First-principles data

## gaseous ZnH(OH), name: hydrido(hydroxo)zinc
ωB97M-V//ωB97X-D3(BJ) results
remark: not checked against measurements
vertical ionization energy: 10.97 eV
adiabatic IP: 10.61 eV

## amorphous In-Ga-Zn-O (In:Ga:Zn = 4:2:3), Zn atom (bonded to 4 O; 3.22 Å from the defect) at interstitial H (charge -1; as H on metal; nearest metals Ga at 1.8 Å, In at 1.8 Å, Zn at 2.5 Å, In at 2.8 Å and Ga at 2.8 Å)
LAK on r2SCAN geometries results
remark: such values missed their lab check; a learned potential made the glass; usually not the lowest form at this charge
⁶⁷Zn C_Q: -5.4 MHz